Simulation summary

PET-OMAD-S+D3(BJ) (machine-learned potential) run on hexagonal TiSiC2 (P63mc) finished: lowest optical phonon at the zone centre (negative if imaginary) = 100.7 cm⁻¹
DFT (PBEsol) run on trigonal Ta2MoWC2 (P3m1) finished: lowest optical phonon at the zone centre (negative if imaginary) = 73.70 cm⁻¹, resistivity from phonons at 300 K (in the basal plane) = 15.46 μΩ cm, resistivity from phonons at 300 K (along c) = 13.67 μΩ cm, electron-phonon coupling constant λ = 0.380, electrons' mean free path at 300 K = 8.038 nm
HSE06 hybrid DFT run on monoclinic Mg2CdZnS4 (Cm) finished: lowest optical phonon at the zone centre (negative if imaginary) = 56.98 cm⁻¹
r2SCAN meta-GGA run on rhombohedral CdHg3ZnS5 (R3m), at 1.5 GPa finished: lowest optical phonon at the zone centre (negative if imaginary) = 15.27 cm⁻¹